At the ωB97M-V/SMD//B3LYP-D4 level, Si–O bond scission in aqueous Si(OH)F2-OSiH3, a molecular model of SiO2, by H2O with the aid of HF (extra explicit waters: 3, etchant: 1 M, mechanism: associative) (remark: this method missed its lab check) shows a relative free energy ΔG of the adduct INT3 at 25 °C with the separated reactants as reference of 48.5 kJ mol⁻¹, a G(TS4) − G(separated reactants) for Si-O cleavage at 25 °C of 51.8 kJ mol⁻¹ and a product-complex free energy at 25 °C, referenced to the free reactants of 34.5 kJ mol⁻¹.